First-principles data

Q: What does SCAN give for Ta$_2$Pb$_4$O$_9$ in P$\bar{3}$m1, no. 164?
A: The theoretical smallest direct gap is 2.905 eV.

Q: What does PET-OMAD-S (machine-learned potential) give for YSc2AlN4 in Cm (Cm order with 54% unlike pairs)?
A: The volume is 11.3 Å³ per atom.